- Na4SnSe4 in P-421c: the study of doping limits (r²SCAN+rVV10, against HSE06's band edges) n-type doping limit below the CBM 0.01 eV
- Ba4GeP4 in No. 218: the study of doping limits (r²SCAN+rVV10, against HSE06's band edges) n-type doping limit below the CBM 0.14 eV, p-type Fermi-level pinning energy above the valence-band maximum 0.20 eV, larger of the doping-limit offsets EC − E_lim(n) and E_lim(p) − EV 0.20 eV
- Na7TlCl8 in Fm-3m: the study of doping limits (r²SCAN+rVV10, against HSE06's band edges) n-type doping limit below the CBM 2.45 eV, p-type Fermi-level pinning energy above the valence-band maximum 0.22 eV
- AgCd2InSe4 in I-42m: the study of doping limits (r²SCAN, against HSE06's band edges) n-type doping limit below the CBM -0.30 eV, p-type Fermi-level pinning energy above the valence-band maximum 0.46 eV